Computed values

Within r²SCAN+U+rVV10, Cs3Mn2I8 (R-3m, rhombohedral) is found to have a transport spin polarization Pt of 100 %.